First-principles data

1. ordered Sc1.5Ga0.5N (P6_3/mmc): PET-OMat-S (machine-learned potential) formation energy -1.5 eV per atom
2. Fe2Pt5Zn (I4/mmm), magnetic ordering: ferromagnetic: HSE06 (remark: doubtful: it includes the strain energy of another functional's geometry) formation energy -0.5 eV per atom
3. HfZrV6Ge4 (Amm2): MS-B86bl (remark: doubtful: it includes the strain energy of another functional's geometry) formation energy -0.5 eV per atom
4. Mg2SnS2Te (I4/mmm): LDA (remark: doubtful: it includes the strain energy of another functional's geometry) formation energy -1.0 eV per atom
5. Ni3In2Sn3 (R-3m): LDA formation energy 0.2 eV per atom
6. Sn4Cd2S3Te3 (P2/m): r2SCAN formation energy -0.3 eV per atom
7. AuLi2 (Pnma): r2SCAN formation energy -0.5 eV per atom
8. AgAlSiTe2Se2 (P1): HSE06 formation energy -0.5 eV per atom